DFT results

Si3H, 2D sheet, strained -1% along both in-plane axes; DFT-LDA; electron affinity 3.9 eV
SnSSe, 2D sheet, same cell size and shape as PtSSe; HSE (remark: doubtful); electron affinity 5.0 eV
Sn2GeSe6, 2D sheet, strained +6% along both in-plane axes; TPSS; electron affinity 5.7 eV
MoSeTe, 2D sheet; GGA-PBE (remark: doubtful); electron affinity 4.2 eV
Sb2Te3 (antimony telluride), 2D sheet, strained -1.5% along both in-plane axes; HSEsol; electron affinity 4.2 eV
Ge2PBr, 2D sheet, strained -1% along both in-plane axes; GGA-PBEsol; electron affinity 4.2 eV
InCr2FeO4Cl4, 2D sheet; r2SCAN+rVV10 (remark: not the ground state; doubtful); electron affinity 5.8 eV
SnMgO2, sheet, +2% biaxial strain in its plane; r²SCAN; electron affinity 2.7 eV
GaTe, sheet, +3% uniaxial strain in its plane, at right angles to a shortest lattice vector, other dimensions held; HSE; electron affinity 3.6 eV
Sn2AsPCl2, 2D sheet; HSE06@PBE (remark: doubtful); electron affinity 3.9 eV
WS2 (tungsten disulfide), 2D sheet, +4.5% uniaxial strain along the shortest lattice vector; DFT-LDA; electron affinity 4.4 eV
MoTe2 (molybdenum ditelluride), 2D sheet; r²SCAN; electron affinity 3.9 eV
As4Se4BrClI2, sheet, +0.75% uniaxial strain along a shortest lattice vector; GGA-PBE (remark: doubtful: the k-points may have missed a band edge, or a crossing of bands); electron affinity 4.1 eV
WSeS, sheet, +2.25% uniaxial strain along a shortest lattice vector, other dimensions held; HSE06@PBE (remark: doubtful); electron affinity 3.4 eV
GeO (germanium monoxide), 2D sheet; rSCAN; electron affinity 3.3 eV
ZrSn2PtSe8, 2D sheet, strained +0.75% along both in-plane axes; GGA-PBEsol; electron affinity 5.5 eV
HfZrO3Te, 2D sheet, +2% uniaxial strain along the shortest lattice vector; GGA-PBE (remark: doubtful); electron affinity 4.3 eV
Mo2SSe3, sheet, +1.5% uniaxial strain along a shortest lattice vector; GGA-PBE (remark: doubtful); electron affinity 3.9 eV
WSTe, sheet, -0.5% biaxial strain in its plane; GGA-PBEsol (remark: doubtful); electron affinity 3.1 eV
HfZrTiSe6, 2D sheet, strained +2.4% along both in-plane axes; r²SCAN; electron affinity 5.4 eV
Mo3Se5S, sheet, +0.75% biaxial strain in its plane; PW91 (remark: doubtful); electron affinity 4.2 eV
W2Se3Te, 2D sheet, strained +3.2% along both in-plane axes; GGA-PBE (remark: doubtful); electron affinity 3.8 eV
Bi2BrICl4, 2D sheet, strained +1.5% along both in-plane axes; HSE06@PBE (remark: doubtful); electron affinity 4.0 eV
CrMoO6, 2D sheet; GGA-PBE (remark: doubtful); electron affinity 6.8 eV